According to B3LYP-D4/C-PCM with no outer waters, Co(NCS)(H₂O)₅⁺ (aq) (octahedral, quartet, ligand bound by 1 N; ligand, in any protonation state: thiocyanate) has a bond length from Co to the ligand's N of 2.016 Å, a shortest bond length from Co to water of 2.138 Å and a longest bond length from Co to water of 2.158 Å.